1. V3Rh2Pd3 (Immm): r2SCAN maximum local spin magnetic moment μ_spin within a sphere 1.90 μ_B
2. KLiBaH4 (Cmcm): HSE06 calculated electronic band gap 3.91 eV